First-principles data

Formula	Symmetry	Case	Method	Remark	Result
RhAl8	I4/mmm, #139	(101) facet, slab thickness = 10.7 Å	rev-vdW-DF2	doubtful: it includes the strain energy of another functional's geometry	E_surf 1.1 J/m^2
Mn2Fe2Co	R-3m, #166	-	DFT-r2SCAN	-	formation enthalpy 0.6 eV per atom
Ca2Ni3GaSi4	P-4m2, #115	Hf_Ca defect, 1/8 substitution	OFR2	-	density of states N(E) averaged over approximately E_F ± 0.4 eV 0.373 states/eV per atom
Ag5Cu3	R3m, #160	(11-20) facet, slab thickness = 7.0 Å	EV93	-	density of states N(E) averaged over approximately E_F ± 0.2 eV 0.263 states/eV per atom
quadruple perovskite YMn3Al4O12	-	Pb_Mn defect, 1/6 substitution	WC	not the ground state	highest spin magnetic moment among all atomic sites 3.218 μ_B
ThCd2	P6/mmm, #191	(11-20) facet, slab thickness = 12.5 Å	DFT-HSE06	-	workfunction 4.0 eV
rhombohedral Bi2Se3	R-3m	C substituting for Se (3-fold site), 8.33% C	rVV10	doubtful: the moment doesn't fit the electron count, so bands are partly filled on this k-mesh	net magnetic moment of the simulation cell (spin only) 1.333 μ_B; highest spin magnetic moment among all atomic sites 0.599 μ_B
TiIn3	I4/mmm	neutral In-on-Ti antisite, 36-atom cell, Ti-rich	DFT-HSE06	doubtful: it includes the strain energy of another functional's geometry	E_form 1.7 eV